DFT results

compound	space group	functional	result
ErCuS2	Pnma	DFT (r2SCAN)	elastic stiffness C11 118 GPa; elastic stiffness C12 49.0 GPa; elastic stiffness C13 63.6 GPa; elastic stiffness C22 141 GPa; elastic stiffness C23 51.2 GPa; elastic stiffness C33 142 GPa
monoclinic Ti3La3O8Se2	P2_1/m	r²SCAN+U	elastic stiffness C46 -8.1 GPa